Calculated properties

r²SCAN + transition-state theory with r²SCAN vibrations predicts that V_Os-V_Si divacancy in cubic osmium monosilicide (OsSi) (Pm-3m) (remark: this method missed its lab check on diffusion in compounds; a lower path may exist; uses lower magnetic states in which it wasn't relaxed) has a log10 of the defect's own diffusion coefficient in cm²/s at 300 °C of -27.0.

r²SCAN+rVV10//rev-vdW-DF2 predicts that SiF3N(CH3)2* dissociation to N(CH3)2* and SiF3* on the silicon-terminated (021) surface of C49-phase TiSi2 (a < c < b setting) (remark: not checked against measurements) has a reaction energy (each species adsorbed separately) of -0.79 eV.

scalar-relativistic Hartree-Fock gives an isolated neutral Mo–Te atom pair (energies in the center-of-mass system, collision at zero impact parameter, lowest state found) (remark: not checked against measurements) a distance of closest approach (at 1 eV) of 2.221 Å, a distance of closest approach (at 3 eV) of 2.076 Å, a distance of closest approach (at 10 eV) of 1.835 Å, a distance of closest approach (at 30 eV) of 1.567 Å, a distance of closest approach (at 100 eV) of 1.253 Å and a distance of closest approach (at 300 eV) of 0.969 Å.

r²SCAN with semicore states predicts that a Zn atom (bonded to 4 O at 1.92 to 2.02 Å) in a-Ga-Zn-O (cation ratio Ga:Zn = 1:1) (sample 1, generated by quenching, no defect introduced) (remark: such values missed their lab check; a learned potential made the glass) has a quadrupole coupling C_Q of ⁶⁷Zn of 10.9 MHz.

PW6B95-D3(BJ)//ωB97X-D3(BJ) gives the gas-phase reaction Mo(CO)5 + SiH3NHSiH3 → MoH(N(SiH3)2)(CO)5 (second reactant: a molecular model of an imide bridge; surface modeled: silicon nitride) (remark: not checked against measurements; the product's new H bridges the metal and a ligand's carbon) a reaction enthalpy at 298 K of 55.7 kJ/mol.

r²SCAN+rVV10 gives a surface O atom (bonded to 2 Si; 2.8 Å below the adsorbate-free surface's top heavy atom) beside reacted ClF3 (split into ClF (with no bond to the surface), CH3F (with CH3 from the slab, with no bond to the surface) and F (on Si)) on amorphous SiO2 with 4.1 Si-CH3 per nm² (coverage 0.69 per nm²) (remark: one small patch, and a learned potential made the glass; other products may be lower) a bond length O-Si of 1.61 Å.

PBEsol gives a random distribution of Au on the Al sublattice of cubic purple plague (AuAl2) (Fm-3m) (defect-to-lattice-site ratio 5.8:100, corresponding to 9% of the aluminum positions) a typical distance from Au to the nearest Au of 2.78 Å, a typical distance from Au to the nearest Al of 2.57 Å and a typical distance from Al to the nearest Al of 2.95 Å.

transition-state theory on ωB97M-V//r²SCAN+rVV10 predicts that the reaction O-H* + AsH3 → O-AsH2* + H2 on amorphous Si2N2O with 1.7 NH2, 3.4 OH and 3.4 NH per nm² (1.18 nm² cell, gas at 10 Pa) (remark: r2SCAN+rVV10 missed its lab check on sticking probabilities; its edge-sharing tetrahedra may be unusually reactive; one patch of a glass that a learned potential made; the slab has a lower form; with estimated vibrations) has a log10 of the net rate per site in s⁻¹, ignoring competing reactions (150 °C) of -27.1, a log10 of the net rate per site in s⁻¹, ignoring competing reactions (250 °C) of -21.7, a log10 of the net rate per site in s⁻¹, ignoring competing reactions (350 °C) of -18.1 and a log10 of the net rate per site in s⁻¹, ignoring competing reactions (450 °C) of -15.4.